DFT results

With DFT-PBE, we obtain for SiGe (Cm) (+3% (001) biaxial strain) an energy difference ΔE with respect to the unstrained lattice of 20.56 meV/atom and a mean in-plane stress σ_∥ (positive = tensile) of 4.744 GPa.